Calculated properties

Calculations on O₅Te₂Ti₂Y₂ in I4/mmm (300 K) with r2SCAN+rVV10 yield a frequency below which heat is carried (50%) of 54 cm-1 and a frequency below which heat is carried (90%) of 288 cm-1.
With r²SCAN, we obtain for As₂Cs₂O₆Sn in P3̄m1 (600 K) a frequency below which heat is carried (50%) of 88 cm-1 and a frequency below which heat is carried (90%) of 385 cm-1.